Relaxed structures from a DFT study of the etch step (*N)2(*NH)SiH + H2O(g) → (*N)(*NH)SiH(OH) + *NH (H2O breaking the Si-N back bond (to *N)) on β-Si3N4(0001) with 6.0 Si-H and 6.0 NH per nm²

They can include metastable forms, forms that only their symmetry keeps from distorting, and reference structures, such as a clean host or a free molecule. Many lattices were held, and may come from another functional. Learned potentials proposed many of the starting structures, and made any amorphous part.

A slab (38 H, 60 N, 1 O and 45 Si atoms), relaxed in r2SCAN+rVV10 with the first 60 atoms held:
144
Lattice="13.1581 0 0 -6.5791 11.3953 0 0 0 25" pbc="T T F"
H 10.907 0.976 6
H 6.859 1.361 6
H 1.971 1.461 6
H 4.328 4.775 6
H 0.28 5.159 6
H 8.55 5.26 6
H -2.251 8.573 6
H 6.859 8.958 6
H 1.971 9.058 6
H 4.546 1.866 6.36
H -0.657 2.727 6.36
H 9.269 3.005 6.359
H -2.033 5.664 6.36
H 5.922 6.525 6.36
H 2.689 6.803 6.359
H 4.546 9.463 6.36
H -0.657 10.323 6.36
H -3.89 10.602 6.359
N 8.772 0 7.197
Si 10.487 0.212 7.197
Si 7.731 1.379 7.197
Si 1.52 2.207 7.197
N -0.203 2.392 7.197
N 4.609 2.426 7.197
N 8.752 2.779 7.197
N 2.193 3.798 7.197
Si 3.908 4.011 7.197
Si 1.152 5.177 7.197
Si 8.099 6.006 7.197
N -1.97 6.225 7.197
N 6.376 6.191 7.197
N 2.173 6.577 7.197
N -4.386 7.597 7.197
Si -2.672 7.809 7.197
Si 7.731 8.975 7.197
Si 1.52 9.804 7.197
N -0.203 9.989 7.197
N 4.609 10.023 7.197
N -4.406 10.375 7.197
N 4.386 0 8.649
N 10.985 1.02 8.649
N 1.97 1.372 8.649
N 6.783 1.406 8.649
Si 5.059 1.591 8.649
Si -1.152 2.42 8.649
Si 9.251 3.586 8.649
N -2.193 3.799 8.649
N 4.406 4.818 8.649
N 0.203 5.205 8.649
N 8.549 5.171 8.649
Si -1.52 5.389 8.649
Si 5.427 6.218 8.649
Si 2.672 7.384 8.649
N 4.386 7.597 8.649
N -2.173 8.617 8.649
N 1.97 8.969 8.649
N 6.782 9.003 8.649
Si 5.059 9.188 8.649
Si -1.152 10.017 8.649
Si -3.908 11.183 8.649
N 8.772 0 10.11
Si 10.488 0.202 10.094
Si 7.74 1.386 10.094
Si 1.507 2.211 10.092
N -0.219 2.392 10.104
N 4.617 2.413 10.103
N 8.759 2.792 10.103
N 2.193 3.798 10.117
Si 3.91 3.999 10.094
Si 1.161 5.185 10.092
Si 8.089 6.009 10.094
N -1.962 6.212 10.103
N 6.36 6.188 10.103
N 2.183 6.589 10.102
N -4.386 7.597 10.111
Si -2.669 7.798 10.094
Si 7.74 8.983 10.093
Si 1.509 9.809 10.093
N -0.218 9.99 10.103
N 4.617 10.01 10.102
N -4.397 10.388 10.102
N 10.962 1.021 11.532
N 1.988 1.392 11.528
N 6.793 1.388 11.533
N 4.381 4.819 11.536
N 0.213 5.184 11.53
N 8.561 5.189 11.533
N -2.194 8.618 11.533
N 1.983 8.986 11.531
N 6.794 8.986 11.532
Si 5.078 1.59 11.567
Si -1.162 2.404 11.571
Si 9.242 3.601 11.568
Si -1.504 5.387 11.567
Si 5.419 6.202 11.568
Si 2.668 7.402 11.563
Si 5.078 9.189 11.567
Si -1.159 10 11.568
Si -3.913 11.198 11.566
N 4.388 -0.001 11.684
N 10.964 3.798 11.678
N 4.389 7.597 11.678
N -0.146 2.36 12.949
N 2.129 6.537 12.944
Si 10.478 0.254 13.008
Si 7.703 1.348 13.007
Si 1.554 2.19 12.999
N 4.6 2.49 12.951
N 8.699 2.742 12.952
Si 3.895 4.051 13.01
Si 1.119 5.155 13.002
Si 8.141 5.994 13.007
N 6.435 6.163 12.951
N -1.972 6.287 12.952
Si -2.68 7.847 13.006
Si 7.703 8.945 13.004
Si 1.564 9.793 13.005
N -0.142 9.958 12.95
N 4.605 10.088 12.95
N -4.458 10.34 12.95
N 8.773 -0.001 13.156
N 2.187 3.797 13.188
N -4.384 7.597 13.154
H 4.541 1.928 13.792
H -0.567 2.668 13.82
H 9.214 2.971 13.794
H -2.016 5.733 13.799
H 5.979 6.488 13.795
H 2.619 6.783 13.795
H 4.564 9.534 13.797
H -0.598 10.28 13.796
H -3.919 10.546 13.782
H 2.021 1.38 14.148
H 10.95 1.038 14.169
H 6.785 1.36 14.167
H 4.369 4.833 14.173
H 0.21 5.194 14.165
H 8.586 5.195 14.169
H -2.212 8.636 14.167
H 2.009 8.99 14.165
H 6.788 8.959 14.167
H 1.188 3.563 15.453
O 0.473 3.112 15.922
H 0.855 2.264 16.173

A slab (38 H, 60 N, 1 O and 45 Si atoms), relaxed in r2SCAN+rVV10 with the first 60 atoms held:
144
Lattice="13.1581 0 0 -6.5791 11.3953 0 0 0 25" pbc="T T F"
H 10.907 0.976 6
H 6.859 1.361 6
H 1.971 1.461 6
H 4.328 4.775 6
H 0.28 5.159 6
H 8.55 5.26 6
H -2.251 8.573 6
H 6.859 8.958 6
H 1.971 9.058 6
H 4.546 1.866 6.36
H -0.657 2.727 6.36
H 9.269 3.005 6.359
H -2.033 5.664 6.36
H 5.922 6.525 6.36
H 2.689 6.803 6.359
H 4.546 9.463 6.36
H -0.657 10.323 6.36
H -3.89 10.602 6.359
N 8.772 0 7.197
Si 10.487 0.212 7.197
Si 7.731 1.379 7.197
Si 1.52 2.207 7.197
N -0.203 2.392 7.197
N 4.609 2.426 7.197
N 8.752 2.779 7.197
N 2.193 3.798 7.197
Si 3.908 4.011 7.197
Si 1.152 5.177 7.197
Si 8.099 6.006 7.197
N -1.97 6.225 7.197
N 6.376 6.191 7.197
N 2.173 6.577 7.197
N -4.386 7.597 7.197
Si -2.672 7.809 7.197
Si 7.731 8.975 7.197
Si 1.52 9.804 7.197
N -0.203 9.989 7.197
N 4.609 10.023 7.197
N -4.406 10.375 7.197
N 4.386 0 8.649
N 10.985 1.02 8.649
N 1.97 1.372 8.649
N 6.783 1.406 8.649
Si 5.059 1.591 8.649
Si -1.152 2.42 8.649
Si 9.251 3.586 8.649
N -2.193 3.799 8.649
N 4.406 4.818 8.649
N 0.203 5.205 8.649
N 8.549 5.171 8.649
Si -1.52 5.389 8.649
Si 5.427 6.218 8.649
Si 2.672 7.384 8.649
N 4.386 7.597 8.649
N -2.173 8.617 8.649
N 1.97 8.969 8.649
N 6.782 9.003 8.649
Si 5.059 9.188 8.649
Si -1.152 10.017 8.649
Si -3.908 11.183 8.649
Si 10.488 0.2 10.09
Si 7.745 1.379 10.087
Si 1.502 2.189 10.139
N -0.22 2.401 10.088
N 4.625 2.416 10.099
N 8.759 2.787 10.097
Si 3.909 3.992 10.088
Si 1.166 5.174 10.087
Si 8.093 6.011 10.092
N -1.957 6.212 10.104
N 6.363 6.191 10.1
N 2.182 6.584 10.101
N -4.383 7.598 10.112
Si -2.666 7.801 10.096
Si 7.745 8.989 10.093
Si 1.504 9.807 10.092
N -0.222 9.989 10.105
N 4.617 10.008 10.102
N -4.397 10.395 10.11
N 2.194 11.388 10.103
N 2.197 3.791 10.159
N 10.957 1.022 11.522
N 6.802 1.374 11.523
Si -1.152 2.399 11.549
N 4.385 4.834 11.523
N 0.213 5.165 11.526
N 8.558 5.18 11.529
N -2.189 8.614 11.537
N 1.976 8.981 11.531
N 6.791 8.965 11.528
N 1.94 1.4 11.592
Si 5.092 1.584 11.554
Si 9.242 3.591 11.562
Si -1.515 5.375 11.563
Si 5.426 6.222 11.559
Si 2.664 7.402 11.557
Si 5.081 9.192 11.566
Si -1.168 10.008 11.571
Si -3.935 11.23 11.584
N 4.381 0.008 11.687
N 10.961 3.791 11.668
N 4.384 7.6 11.684
N -0.142 2.376 12.906
N 4.702 2.515 12.944
N 8.697 2.737 12.948
N 6.431 6.155 12.95
N 2.12 6.523 12.935
N 4.613 10.093 12.948
N -4.462 10.311 12.946
Si 10.48 0.258 13
Si 7.702 1.341 13.003
Si 4.007 4.053 12.99
Si 1.087 5.166 12.991
Si 8.14 5.98 13.003
N -1.961 6.281 12.952
Si -2.68 7.842 13.006
Si 7.704 8.925 12.999
Si 1.56 9.794 13.003
N -0.145 9.962 12.952
N 2.198 11.39 13.149
N 8.776 7.577 13.155
Si 1.514 2.01 13.294
N 2.239 3.785 13.332
H 4.407 1.905 13.701
H 2.689 1.208 13.813
H -0.653 2.557 13.764
H 9.222 2.955 13.786
H -2.069 5.708 13.782
H 5.996 6.546 13.777
H 2.6 6.781 13.789
H 4.598 9.553 13.804
H -0.595 10.308 13.792
H -3.98 10.57 13.797
H 10.948 1.042 14.162
H 6.791 1.345 14.166
H 4.402 4.847 14.172
H 0.231 5.141 14.187
H 8.58 5.175 14.163
H -2.213 8.624 14.172
H 6.784 8.932 14.16
H 2.007 8.985 14.16
H 2.206 3.817 14.362
O 1.032 2.124 14.989
H 1.622 1.623 15.554

A slab (38 H, 60 N, 1 O and 45 Si atoms), relaxed in r2SCAN+rVV10 with the first 60 atoms held:
144
Lattice="13.1581 0 0 -6.5791 11.3953 0 0 0 25" pbc="T T F"
H 10.907 0.976 6
H 6.859 1.361 6
H 1.971 1.461 6
H 4.328 4.775 6
H 0.28 5.159 6
H 8.55 5.26 6
H -2.251 8.573 6
H 6.859 8.958 6
H 1.971 9.058 6
H 4.546 1.866 6.36
H -0.657 2.727 6.36
H 9.269 3.005 6.359
H -2.033 5.664 6.36
H 5.922 6.525 6.36
H 2.689 6.803 6.359
H 4.546 9.463 6.36
H -0.657 10.323 6.36
H -3.89 10.602 6.359
N 8.772 0 7.197
Si 10.487 0.212 7.197
Si 7.731 1.379 7.197
Si 1.52 2.207 7.197
N -0.203 2.392 7.197
N 4.609 2.426 7.197
N 8.752 2.779 7.197
N 2.193 3.798 7.197
Si 3.908 4.011 7.197
Si 1.152 5.177 7.197
Si 8.099 6.006 7.197
N -1.97 6.225 7.197
N 6.376 6.191 7.197
N 2.173 6.577 7.197
N -4.386 7.597 7.197
Si -2.672 7.809 7.197
Si 7.731 8.975 7.197
Si 1.52 9.804 7.197
N -0.203 9.989 7.197
N 4.609 10.023 7.197
N -4.406 10.375 7.197
N 4.386 0 8.649
N 10.985 1.02 8.649
N 1.97 1.372 8.649
N 6.783 1.406 8.649
Si 5.059 1.591 8.649
Si -1.152 2.42 8.649
Si 9.251 3.586 8.649
N -2.193 3.799 8.649
N 4.406 4.818 8.649
N 0.203 5.205 8.649
N 8.549 5.171 8.649
Si -1.52 5.389 8.649
Si 5.427 6.218 8.649
Si 2.672 7.384 8.649
N 4.386 7.597 8.649
N -2.173 8.617 8.649
N 1.97 8.969 8.649
N 6.782 9.003 8.649
Si 5.059 9.188 8.649
Si -1.152 10.017 8.649
Si -3.908 11.183 8.649
N 8.779 0.017 10.106
Si 10.498 0.211 10.099
Si 7.738 1.394 10.093
Si 1.483 2.174 10.147
N -0.23 2.419 10.097
N 4.601 2.405 10.1
N 8.757 2.797 10.101
Si 3.906 3.997 10.11
Si 1.164 5.171 10.109
Si 8.088 6.008 10.091
N -1.957 6.216 10.102
N 6.365 6.205 10.096
N 2.191 6.579 10.097
N 8.774 7.589 10.121
Si -2.666 7.798 10.091
Si 7.741 8.97 10.083
Si 1.516 9.827 10.081
N -0.211 9.999 10.093
N 4.624 10.019 10.1
N -4.352 10.331 10.069
N 2.192 3.764 10.18
N 10.99 1.032 11.539
N 6.785 1.411 11.53
Si -1.181 2.458 11.547
N 4.414 4.823 11.546
N 8.547 5.19 11.531
Si 2.657 7.431 11.545
N -2.174 8.61 11.531
N 1.985 9.014 11.508
N 6.802 9.022 11.537
Si -3.876 11.121 11.528
N 1.788 1.189 11.567
Si 5.07 1.592 11.562
Si 9.232 3.611 11.561
N 0.232 5.216 11.552
Si -1.482 5.4 11.564
Si 5.422 6.225 11.556
Si 5.07 9.199 11.569
Si -1.139 9.996 11.558
N 10.946 3.829 11.659
N 4.386 7.607 11.659
N -2.18 11.388 11.659
N 4.539 2.46 12.932
N -0.136 2.566 12.903
N 8.695 2.758 12.948
N 6.451 6.239 12.93
N 2.077 6.66 12.945
N -0.136 9.965 12.944
N 4.521 10.066 12.936
N -4.337 10.256 12.948
Si 10.468 0.268 13.011
Si 7.692 1.367 13.005
Si 8.142 5.986 13.005
N -1.953 6.28 12.957
Si -2.649 7.832 13.002
Si 7.74 8.899 12.981
Si 1.575 9.809 12.993
N 8.76 0.023 13.137
Si 1.046 1.351 13.135
Si 4.007 4.083 13.056
Si 1.125 5.24 13.053
N -4.35 7.571 13.163
N 2.336 4.098 13.437
H -3.597 10.241 13.642
H 4.288 1.854 13.703
H -0.675 2.745 13.745
H 2.689 6.789 13.743
H 9.223 2.972 13.785
H -1.994 5.722 13.801
H 5.974 6.47 13.792
H 4.482 9.516 13.785
H -0.581 10.321 13.782
O 0.102 0.274 13.944
H 2.061 3.316 14.014
H 2.113 1.613 14.133
H 10.888 1.08 14.167
H 6.771 1.387 14.162
H 4.716 4.777 14.155
H 0.166 5.235 14.177
H 8.551 5.176 14.172
H -2.191 8.633 14.162
H 2.019 9.028 14.164
H 6.834 8.966 14.154
H -6.037 10.9 14.311

A slab (38 H, 60 N, 1 O and 45 Si atoms), relaxed in r2SCAN+rVV10 with the first 60 atoms held:
144
Lattice="13.1581 0 0 -6.5791 11.3953 0 0 0 25" pbc="T T F"
H 10.907 0.976 6
H 6.859 1.361 6
H 1.971 1.461 6
H 4.328 4.775 6
H 0.28 5.159 6
H 8.55 5.26 6
H -2.251 8.573 6
H 6.859 8.958 6
H 1.971 9.058 6
H 4.546 1.866 6.36
H -0.657 2.727 6.36
H 9.269 3.005 6.359
H -2.033 5.664 6.36
H 5.922 6.525 6.36
H 2.689 6.803 6.359
H 4.546 9.463 6.36
H -0.657 10.323 6.36
H -3.89 10.602 6.359
N 8.772 0 7.197
Si 10.487 0.212 7.197
Si 7.731 1.379 7.197
Si 1.52 2.207 7.197
N -0.203 2.392 7.197
N 4.609 2.426 7.197
N 8.752 2.779 7.197
N 2.193 3.798 7.197
Si 3.908 4.011 7.197
Si 1.152 5.177 7.197
Si 8.099 6.006 7.197
N -1.97 6.225 7.197
N 6.376 6.191 7.197
N 2.173 6.577 7.197
N -4.386 7.597 7.197
Si -2.672 7.809 7.197
Si 7.731 8.975 7.197
Si 1.52 9.804 7.197
N -0.203 9.989 7.197
N 4.609 10.023 7.197
N -4.406 10.375 7.197
N 4.386 0 8.649
N 10.985 1.02 8.649
N 1.97 1.372 8.649
N 6.783 1.406 8.649
Si 5.059 1.591 8.649
Si -1.152 2.42 8.649
Si 9.251 3.586 8.649
N -2.193 3.799 8.649
N 4.406 4.818 8.649
N 0.203 5.205 8.649
N 8.549 5.171 8.649
Si -1.52 5.389 8.649
Si 5.427 6.218 8.649
Si 2.672 7.384 8.649
N 4.386 7.597 8.649
N -2.173 8.617 8.649
N 1.97 8.969 8.649
N 6.782 9.003 8.649
Si 5.059 9.188 8.649
Si -1.152 10.017 8.649
Si -3.908 11.183 8.649
N 8.771 0 10.111
Si 10.488 0.202 10.094
Si 7.74 1.387 10.094
Si 1.51 2.21 10.094
N -0.217 2.393 10.103
N 4.617 2.412 10.104
N 8.758 2.791 10.101
N 2.191 3.799 10.113
Si 3.908 3.999 10.093
Si 1.159 5.185 10.093
Si 8.088 6.009 10.094
N -1.961 6.212 10.1
N 6.36 6.191 10.102
N 2.18 6.59 10.102
N -4.385 7.596 10.112
Si -2.668 7.797 10.094
Si 7.741 8.982 10.093
Si 1.509 9.809 10.093
N -0.219 9.99 10.104
N 4.616 10.01 10.102
N -4.396 10.388 10.104
N 10.962 1.02 11.533
N 1.986 1.392 11.534
N 6.797 1.393 11.538
N 4.381 4.819 11.532
N 0.209 5.193 11.535
N 8.553 5.186 11.533
N -2.186 8.609 11.537
N 1.982 8.988 11.533
N 6.793 8.983 11.532
Si 5.08 1.589 11.569
Si -1.164 2.406 11.566
Si 9.242 3.6 11.566
Si -1.51 5.387 11.566
Si 5.416 6.203 11.564
Si 2.665 7.404 11.563
Si 5.078 9.187 11.565
Si -1.159 9.998 11.569
Si -3.914 11.199 11.568
N 10.963 3.798 11.662
N 4.386 7.597 11.676
N -2.19 11.393 11.682
N 2.127 6.541 12.948
N 4.605 10.085 12.948
Si 10.478 0.251 13.007
Si 7.712 1.357 13.01
Si 1.549 2.194 13.007
N -0.153 2.364 12.951
N 4.605 2.491 12.952
N 8.718 2.743 12.957
Si 3.896 4.049 13.005
Si 1.133 5.149 12.993
Si 8.131 5.991 13.007
N 6.427 6.163 12.95
N -1.998 6.266 12.957
Si -2.684 7.838 13.006
Si 7.703 8.944 13.005
Si 1.563 9.796 13.006
N -0.143 9.958 12.953
N -4.459 10.338 12.951
N 8.774 0.001 13.159
N 2.19 3.796 13.156
N 8.769 7.593 13.159
H -2.243 5.651 13.73
H 4.577 1.941 13.801
H -0.655 2.548 13.814
H 9.286 2.949 13.773
H 5.969 6.484 13.794
H 2.636 6.774 13.791
H 4.576 9.535 13.798
H -0.6 10.282 13.797
H -3.945 10.566 13.793
H 10.953 1.027 14.171
H 1.989 1.398 14.174
H 6.791 1.367 14.169
H 4.361 4.834 14.17
H 0.24 5.201 14.179
H 8.572 5.192 14.169
H -2.214 8.632 14.164
H 2.008 8.993 14.167
H 6.785 8.962 14.166
H -1.046 4.386 14.95
O -1.881 3.919 15.116
H -1.999 3.951 16.071

A slab (38 H, 60 N, 1 O and 45 Si atoms), relaxed in r2SCAN+rVV10 with the first 60 atoms held:
144
Lattice="13.1581 0 0 -6.5791 11.3953 0 0 0 25" pbc="T T F"
H 10.907 0.976 6
H 6.859 1.361 6
H 1.971 1.461 6
H 4.328 4.775 6
H 0.28 5.159 6
H 8.55 5.26 6
H -2.251 8.573 6
H 6.859 8.958 6
H 1.971 9.058 6
H 4.546 1.866 6.36
H -0.657 2.727 6.36
H 9.269 3.005 6.359
H -2.033 5.664 6.36
H 5.922 6.525 6.36
H 2.689 6.803 6.359
H 4.546 9.463 6.36
H -0.657 10.323 6.36
H -3.89 10.602 6.359
N 8.772 0 7.197
Si 10.487 0.212 7.197
Si 7.731 1.379 7.197
Si 1.52 2.207 7.197
N -0.203 2.392 7.197
N 4.609 2.426 7.197
N 8.752 2.779 7.197
N 2.193 3.798 7.197
Si 3.908 4.011 7.197
Si 1.152 5.177 7.197
Si 8.099 6.006 7.197
N -1.97 6.225 7.197
N 6.376 6.191 7.197
N 2.173 6.577 7.197
N -4.386 7.597 7.197
Si -2.672 7.809 7.197
Si 7.731 8.975 7.197
Si 1.52 9.804 7.197
N -0.203 9.989 7.197
N 4.609 10.023 7.197
N -4.406 10.375 7.197
N 4.386 0 8.649
N 10.985 1.02 8.649
N 1.97 1.372 8.649
N 6.783 1.406 8.649
Si 5.059 1.591 8.649
Si -1.152 2.42 8.649
Si 9.251 3.586 8.649
N -2.193 3.799 8.649
N 4.406 4.818 8.649
N 0.203 5.205 8.649
N 8.549 5.171 8.649
Si -1.52 5.389 8.649
Si 5.427 6.218 8.649
Si 2.672 7.384 8.649
N 4.386 7.597 8.649
N -2.173 8.617 8.649
N 1.97 8.969 8.649
N 6.782 9.003 8.649
Si 5.059 9.188 8.649
Si -1.152 10.017 8.649
Si -3.908 11.183 8.649
N 8.771 0 10.109
Si 10.487 0.202 10.091
Si 7.738 1.385 10.094
Si 1.509 2.211 10.092
N -0.219 2.391 10.102
N 4.614 2.411 10.103
N 8.761 2.79 10.103
N 2.194 3.798 10.109
Si 3.91 3.999 10.094
Si 1.162 5.184 10.093
Si 8.089 6.009 10.093
N -1.962 6.211 10.103
N 6.362 6.191 10.102
N 2.183 6.59 10.103
N -4.385 7.596 10.109
Si -2.669 7.798 10.094
Si 7.741 8.982 10.091
Si 1.509 9.808 10.094
N -0.219 9.99 10.104
N 4.617 10.012 10.104
N -4.399 10.388 10.104
N 10.958 1.027 11.528
N 1.977 1.387 11.53
N 6.787 1.383 11.53
N 4.387 4.82 11.531
N 0.215 5.185 11.531
N 8.565 5.187 11.53
N -2.195 8.617 11.533
N 1.987 8.989 11.532
N 6.794 8.982 11.528
Si 5.072 1.588 11.569
Si -1.159 2.405 11.568
Si 9.244 3.6 11.567
Si -1.499 5.388 11.567
Si 5.421 6.204 11.567
Si 2.667 7.401 11.567
Si 5.079 9.19 11.569
Si -1.161 10.001 11.569
Si -3.924 11.196 11.572
N -2.19 3.798 11.685
N 4.389 7.599 11.681
N -2.2 11.391 11.69
N 8.695 2.74 12.948
N 6.44 6.162 12.949
Si 10.464 0.254 12.993
Si 7.696 1.348 13.004
Si 1.57 2.202 13.003
N -0.141 2.355 12.955
N 4.601 2.491 12.951
Si 3.898 4.055 13.006
Si 1.125 5.153 13.005
Si 8.145 5.991 13.005
N -1.964 6.287 12.953
N 2.12 6.546 12.951
Si -2.675 7.844 13.006
Si 7.698 8.925 13.002
Si 1.56 9.789 13.008
N -0.145 9.955 12.951
N 4.621 10.104 12.951
N -4.483 10.345 12.968
N 2.194 3.805 13.149
N 2.188 11.394 13.149
N -4.376 7.591 13.151
H 4.53 1.932 13.793
H -0.576 2.746 13.783
H 9.177 2.993 13.802
H -2.013 5.732 13.799
H 5.984 6.48 13.795
H 2.621 6.787 13.798
H 4.682 9.594 13.825
H -0.601 10.264 13.801
H -3.883 10.491 13.773
H 10.919 1.054 14.157
H 2.035 1.405 14.156
H 6.783 1.361 14.167
H 4.368 4.842 14.166
H 0.208 5.159 14.166
H 8.592 5.19 14.165
H -2.212 8.639 14.165
H 6.773 8.916 14.151
H 2.006 8.993 14.17
H -6.098 11.275 14.726
H 12.333 0.432 15.234
O 6.542 11.364 15.537

A slab (38 H, 60 N, 1 O and 45 Si atoms), relaxed in r2SCAN+rVV10 with the first 60 atoms held:
144
Lattice="13.1581 0 0 -6.5791 11.3953 0 0 0 25" pbc="T T F"
H 10.907 0.976 6
H 6.859 1.361 6
H 1.971 1.461 6
H 4.328 4.775 6
H 0.28 5.159 6
H 8.55 5.26 6
H -2.251 8.573 6
H 6.859 8.958 6
H 1.971 9.058 6
H 4.546 1.866 6.36
H -0.657 2.727 6.36
H 9.269 3.005 6.359
H -2.033 5.664 6.36
H 5.922 6.525 6.36
H 2.689 6.803 6.359
H 4.546 9.463 6.36
H -0.657 10.323 6.36
H -3.89 10.602 6.359
N 8.772 0 7.197
Si 10.487 0.212 7.197
Si 7.731 1.379 7.197
Si 1.52 2.207 7.197
N -0.203 2.392 7.197
N 4.609 2.426 7.197
N 8.752 2.779 7.197
N 2.193 3.798 7.197
Si 3.908 4.011 7.197
Si 1.152 5.177 7.197
Si 8.099 6.006 7.197
N -1.97 6.225 7.197
N 6.376 6.191 7.197
N 2.173 6.577 7.197
N -4.386 7.597 7.197
Si -2.672 7.809 7.197
Si 7.731 8.975 7.197
Si 1.52 9.804 7.197
N -0.203 9.989 7.197
N 4.609 10.023 7.197
N -4.406 10.375 7.197
N 4.386 0 8.649
N 10.985 1.02 8.649
N 1.97 1.372 8.649
N 6.783 1.406 8.649
Si 5.059 1.591 8.649
Si -1.152 2.42 8.649
Si 9.251 3.586 8.649
N -2.193 3.799 8.649
N 4.406 4.818 8.649
N 0.203 5.205 8.649
N 8.549 5.171 8.649
Si -1.52 5.389 8.649
Si 5.427 6.218 8.649
Si 2.672 7.384 8.649
N 4.386 7.597 8.649
N -2.173 8.617 8.649
N 1.97 8.969 8.649
N 6.782 9.003 8.649
Si 5.059 9.188 8.649
Si -1.152 10.017 8.649
Si -3.908 11.183 8.649
N 8.772 0 10.11
Si 10.489 0.201 10.094
Si 7.74 1.385 10.093
Si 1.509 2.211 10.094
N -0.218 2.39 10.103
N 4.616 2.413 10.102
N 8.759 2.791 10.103
N 2.193 3.798 10.116
Si 3.909 3.999 10.092
Si 1.161 5.185 10.092
Si 8.089 6.01 10.094
N -1.964 6.211 10.103
N 6.361 6.189 10.103
N 2.182 6.59 10.104
N -4.387 7.598 10.109
Si -2.671 7.798 10.093
Si 7.739 8.983 10.094
Si 1.51 9.808 10.094
N -0.218 9.99 10.103
N 4.617 10.01 10.103
N -4.401 10.391 10.104
N 10.963 1.021 11.532
N 1.985 1.395 11.535
N 6.792 1.386 11.531
N 4.382 4.822 11.53
N 0.212 5.177 11.527
N 8.562 5.189 11.532
N -2.198 8.621 11.531
N 1.984 8.988 11.532
N 6.791 8.983 11.532
Si 5.078 1.588 11.564
Si -1.162 2.404 11.567
Si 9.241 3.601 11.567
Si -1.504 5.387 11.566
Si 5.419 6.206 11.567
Si 2.663 7.4 11.572
Si 5.076 9.188 11.568
Si -1.161 10.001 11.567
Si -3.915 11.199 11.568
N 4.386 -0.001 11.679
N 10.964 3.797 11.68
N 4.386 7.597 11.68
N 4.6 2.489 12.945
N 6.435 6.162 12.949
N -1.972 6.292 12.948
N -0.145 9.959 12.95
Si 10.475 0.253 13.007
Si 7.701 1.347 13.006
Si 1.559 2.195 13.009
N -0.144 2.365 12.951
N 8.696 2.742 12.95
Si 3.903 4.052 13
Si 1.111 5.156 13.004
Si 8.141 5.996 13.006
N 2.115 6.54 12.951
Si -2.682 7.851 13.005
Si 7.701 8.945 13.005
Si 1.56 9.792 13.007
N 4.605 10.088 12.951
N -4.462 10.341 12.951
N 8.772 -0.001 13.154
N 2.193 3.803 13.194
N -4.386 7.598 13.153
H 4.569 1.937 13.794
H -0.6 2.694 13.794
H 9.196 2.983 13.797
H -1.968 5.755 13.807
H 5.979 6.488 13.793
H 2.569 6.784 13.825
H 4.559 9.534 13.797
H -0.606 10.252 13.802
H -3.959 10.576 13.798
H 0.181 5.154 14.149
H 10.945 1.04 14.167
H 2.004 1.395 14.171
H 6.783 1.363 14.166
H 4.389 4.826 14.162
H 8.585 5.196 14.168
H -2.211 8.635 14.167
H 2.004 8.992 14.168
H 6.785 8.959 14.167
H 2.277 4.407 15.327
O 2.241 5.054 16.048
H 3.09 4.962 16.492
